Calculated properties

* monoclinic AuSn2Se4 (space group No. 9): r2SCAN+rVV10 worst-axis resistivity scaling figure of merit ρ_0 × λ 49.3 ×10⁻¹⁶ Ω m²
* orthorhombic CaLaAgS3 (space group No. 62): r²SCAN electron band mass 1.80 m_e
* Fe2RhPt5 (space group Pbam): r²SCAN net magnetization 1.21 μB/atom
* hexagonal CaPtAs (space group No. 187): r²SCAN worst-axis resistivity scaling figure of merit ρ_0 × λ 122 ×10⁻¹⁶ Ω m²
* monoclinic Pt6B (space group No. 15): r²SCAN R at λ = 450 nm 59 %, R at λ = 550 nm 68 %, R at λ = 633 nm 71 %, R at λ = 650 nm 72 %
* Zr2FeAu (space group P4/mmm): r²SCAN volume scaling exponent of the magnetic moment 1.86, K 130 GPa
* C20H18O8 (space group P-1): r2SCAN+rVV10 average QTAIM charge of C 0.33 e, average QTAIM charge of H 0.16 e, average QTAIM charge of O -1.18 e
* rhombohedral RbIn2NpCl6 (space group No. 146): r2SCAN+U average Bader volume of Rb 28.1 Å³, average Bader volume of In 34.1 Å³, average Bader volume of Np 21.8 Å³, average Bader volume of Cl 36.2 Å³
* trigonal CaAlOsO6 (space group No. 163): r²SCAN net magnetization 0.11 μB/atom
* tetragonal Fe6IrSi (space group No. 123): r²SCAN real permittivity ε′ at 633 nm -6.6, imaginary part of the relative permittivity at 633 nm 24
* triclinic C32H28Cl2CuN4O2 (space group No. 2): HSE theoretical band gap 2.48 eV
* trigonal CaScOsO6 (space group No. 163): r²SCAN average QTAIM charge of Ca 1.67 e, average QTAIM charge of Sc 2.10 e, average QTAIM charge of Os 2.77 e, average QTAIM charge of O -1.09 e